[DFT (r2SCAN)] CsLiCd5O6 (Cm): formation energy = -1.27 eV/atom
[r2SCAN+U+rVV10] NaMn₂O₄H (P2₁/m): formation energy = -1.85 eV/atom